Q: What does r2SCAN+rVV10 give for the etch step (*O)3Si(NH2) + HCl(g) → (*O)3SiCl + NH3(g) (HCl replacing NH2) on α-cristobalite SiO2(101) surface with 4.9 NH2 groups per nm² (simulation cell of 1.63 nm²) (remark: the saddle covers only a later part of the step; the surface is metastable, as it has a lower form)?
A: The Si-Cl distance at the transition state (a bond that the reaction forms) is 2.08 Å, the N-H distance at the transition state (a bond that the reaction forms) is 1.01 Å, the scissile Cl–H bond length in the transition structure is 2.60 Å and the scissile Si–N bond length in the transition structure is 2.90 Å.